Simulation summary

According to SCAN, trigonal Te [P3121] has a minimum optical phonon frequency ω$_{min}$ at the Γ point (imaginary modes negative) of 77.85 cm-1.